Calculations on HfNbTi₂Si₄ (space group Pmm2, No. 25) (on the lattice of Ti2NbVSi4) with DFT-PBE yield a mean distance to the nearest neighbour of 2.548 Å and a mean distance from the Hf site to its 12 nearest neighbours of 2.805 Å.
Calculations on In₂S₂Se (space group Cc, No. 9) (-4.5% biaxial strain in the (001) plane) with PET-MAD-S 1.6 (machine-learned potential) yield a volume of 22 Å³/atom.